crystal, symmetry, system, theory, remark, result, measured
Pt3SiGe, "Cmcm, #63", -, r²SCAN-L, -, density of states within about 0.4 eV of the Fermi level 0.365 states/eV per atom, -
calcium magnesium hydride (Ca2MgH6), "P-3m1, #164", -, GGA-PBEsol, -, hole mass (harmonic mean over directions) 0.350 m_e; shear modulus (Hill average) 44.49 GPa; Young's modulus (Hill average) 105.0 GPa; elastic constant C11 108.0 GPa; elastic constant C12 17.41 GPa, -
Be3CdSe3Te, "R3m, #160", -, HSE06 hybrid DFT, -, volume 21 Å³ per atom, -
wurtzite BeO, P63mc, -2% biaxial strain in the (10-10) plane, HSE06 hybrid DFT, -, calculated smallest direct gap 9.872 eV, "unstrained BeO (P63mc): band gap 10.5 eV (300 K, average over anisotropy)"
barium ruthenium arsenide (BaRuAs), "P4/nmm, #129", on the lattice of BaRuP, MACE-MPA-0 (machine-learned potential), without LO-TO splitting, top optical phonon 255 cm⁻¹, -
CdBe2S2Se, "Cmc21, #36", -, MS-PBEl, -, volume 19 Å³ per atom, -
copper indium telluride, "I-42d, #122", -2% uniaxial strain along [100], GGA-PBEsol, without LO-TO splitting, top optical phonon 183 cm⁻¹, -
W-Nb-Mo compound W8NbMo, "P-1, #2", -, r²SCAN+SOC, -, density of states within about 0.4 eV of the Fermi level 0.398 states/eV per atom; energy of mixing from W4Mo and W4Nb in the I4/m structure -2.665 meV/atom, -
zinc-blende ZnS, -, -2% biaxial strain in the (110) plane, r2SCAN meta-GGA, -, density 4.244 g/cm³; mean distance to the nearest neighbour 2.308 Å; shortest distance from S to its first shell of neighbours 2.308 Å; longest distance from S to its first shell of neighbours 2.321 Å; strain normal to the (110) plane 1.576 %, "unstrained ZnS (sphalerite, F-43m): density 4 g/cm³ (specific gravity)"
AuTi4SiC2, "P-6m2, #187", -, r2SCAN meta-GGA, "doubtful: the average over energy may be far from the value at the Fermi level itself, and can even change the other way", density of states within about 0.2 eV of the Fermi level 0.549 states/eV per atom, -
LaLuCu2O2S2, P4mm, -, r²SCAN+D3(BJ)-ATM, -, lowest optical phonon at the zone centre (negative if imaginary) 50.01 cm⁻¹; mean electronic relative permittivity 6.785; long-wavelength refractive index (mean over directions) 2.605, -
InB3As2Sb2, "P-4m2, #115", -, r2SCAN meta-GGA, -, energy of formation 0.2 eV per atom, -
AlPSiSe, "P3m1, #156", -, RS-DDH, -, calculated band gap 1.5 eV, -
Mn2OSe, "I-42d, #122", -, r2SCAN meta-GGA, not the ground state; doubtful: the gap is so narrow that the bands may be inverted, mean electron mass 0.06 electron masses, -
CsRb2Br3F6, C2/m, -, HSE06 hybrid DFT, -, volume 29 Å³ per atom, -
ZnCdSeTe, "R3m, #160", -, GGA-PBEsol, without LO-TO splitting, top optical phonon 207 cm⁻¹, -